Crystal  Symmetry  Method  Result
AgCa<sub>6</sub>Ni<sub>2</sub>  Immm  DFT-r2SCAN  Ca-3d N(E<sub>F</sub>) per eV per Ca atom 0.52; Ni-3d N(E<sub>F</sub>) per eV per Ni atom 0.36; Ag-4d N(E<sub>F</sub>) per eV per Ag atom 0.029
KVS3  P21/m  r2SCAN+rVV10  spectral reflectance R(λ) at 450 nm 32 %; spectral reflectance R(λ) at 550 nm 32 %; spectral reflectance R(λ) at 633 nm 29 %; spectral reflectance R(λ) at 650 nm 29 %
Mn<sub>3</sub>Rh<sub>4</sub>Si  I4/mmm  DFT-r2SCAN  J<sub>s</sub> 1.44 T; spin polarization at E<sub>F</sub> 63 %
NiPdAuSn  F-43m  DFT-r2SCAN  density of states at the Fermi level with spin-orbit coupling 0.44 per eV per atom
B<sub>2</sub>TiV  Amm2  DFT-r2SCAN  ε<sub>2</sub> at 3 eV excluding the intraband (Drude) term 18; ε<sub>2</sub> at 5 eV excluding the intraband (Drude) term 12
In2IrO6  P42/mnm  DFT-r2SCAN  total magnetic moment per atom 0.00 μB/atom
B<sub>4</sub>Nb<sub>3</sub>W  Pm  DFT-r2SCAN  Nb-4d N(E<sub>F</sub>) per eV per Nb atom 0.45; W-5d N(E<sub>F</sub>) per eV per W atom 0.46; B-2p N(E<sub>F</sub>) per eV per B atom 0.074
Fr2VCl6  I4/mmm  r2SCAN+U+rVV10  size of the spin moment per vanadium atom with spin-orbit interaction included 0.98 Bohr magnetons; total spin magnetization with SOC 1.00 μB per formula unit
TiV<sub>5</sub>W<sub>6</sub>  Immm  DFT-r2SCAN  avg. Bader charge (Ti) 1.16 e; avg. Bader charge (V) 0.73 e; avg. Bader charge (W) -0.80 e
Al<sub>2</sub>BaFeGa  P4/mmm  DFT-r2SCAN  d ln μ/d ln V of the magnetic moment μ 2.84; bulk modulus under hydrostatic loading 58.1 GPa
Ba<sub>3</sub>Bi<sub>6</sub>MgSe<sub>13</sub>  P2<sub>1</sub>/m  r2SCAN+rVV10  Bi–Se nearest-neighbor distance 2.70 angstrom; Mg–Se nearest-neighbor distance 2.80 angstrom; Ba–Se nearest-neighbor distance 3.28 angstrom
RhPt8Al2  C2/m  DFT-r2SCAN  plasma frequency ω<sub>p</sub> 3.37 eV; v<sub>F</sub>,rms 2.73 ×10⁵ m/s; figure of merit ρ<sub>0λ</sub> 13.7 ×10⁻¹⁶ Ω m²; plasma frequency along the direction where it is lowest 2.65 eV; ω<sub>p</sub>,max 3.76 eV; best-axis ρλ 11.6 ×10⁻¹⁶ Ω m²
Ti2FeIrSb2  R3m  DFT-r2SCAN  real relative permittivity (n² − k²) at 633 nm 18; ε″(633 nm) 13
AsK<sub>2</sub>LiS<sub>4</sub>  Fddd  r2SCAN+rVV10  a-axis hole effective mass 1.2 m_e; b-axis hole mass m<sub>h</sub>,b 1.6 m_e; m*<sub>h</sub>,∥c 2.5 m_e
AlO<sub>4</sub>Ti<sub>2</sub>  I-4  r2SCAN+U  electric field gradient V<sub>zz</sub> at Ti 3.92 ×10²¹ V/m²; titanium electric field gradient (EFG) asymmetry parameter 0.82; Ti NQCC (absolute value) 23.4 MHz; frequency of the uppermost Ti NQR line 4.65 MHz
BaRhSn<sub>5</sub>  P4/mmm  DFT-r2SCAN  spectral reflectance R(λ) at 450 nm 62 %; spectral reflectance R(λ) at 550 nm 63 %; spectral reflectance R(λ) at 633 nm 62 %; spectral reflectance R(λ) at 650 nm 62 %